crystal & symmetry & case & theory & remark & result \\
\hline
non-crystalline La$_2$Si$_2$O$_7$ & - & reaction La-O + NH3 → La-NH2 + H-O of one molecule with one La-O bond, in the product formed at one 2.36 Å bond chosen for its low-lying saddle point, between the attacked La (bonded to 7 O) and the leaving O (bonded to 3 La, at 109° and 110° to the bond) & r²SCAN+rVV10 & a learned potential made the glass; other bonds change too; the attacked bond doesn't fully break & distance of the departing oxygen atom from the attacked lanthanum atom 2.66 Å; La–N distance (attacked atom to the molecule's N) 2.54 Å; N–H distance (N from the molecule, H the transferred atom) 2.88 Å; r(leaving O···transferred H) 0.98 Å \\
ordered Hf$_{0.5}$Zr$_{0.5}$O$_2$ & Pc, no. 7 & complex of oxygen-site carbon and hafnium-site tungsten, alloy with ordered site occupancies, energetically preferred defect structure taken separately for each charge & r2SCAN & its two charges lie on unlike sites or axes; not checked against measurements & (-/2-) double acceptor level above the valence band 4.03 eV; pressure coefficient of the (-1/-2) charge transition level with respect to the valence band edge 21 meV/GPa; d[E$_C$ − ε(-1/-2)]/dP -8 meV/GPa \\
bare Co(0001) & - & surface Co atom (bonded to 9 Co, and to Hf of the adsorbate; 0.2 Å below the adsorbate-free surface's top heavy atom) beside intact adsorbed HfBr4, coverage 1.19 per nm² & r²SCAN+rVV10 & - & d$_{min}$(Co–Co) 2.29 Å; d$_{max}$(Co–Co) 2.50 Å; interatomic distance of the Co-Hf bond (substrate to adsorbate) 2.29 Å \\
the reaction (CH3)3CNH2* → CH3C(CH2)(CH3)NH2* + H* on Ru(0001) precovered with 0.6 cymene per nm² & - & 1.59 nm² cell, cymene: p-cymene & RPBE//rev-vdW-DF2 & any barrier to entering the layer is left out & energy of the activated complex relative to the reactant in the gas phase 0.79 eV \\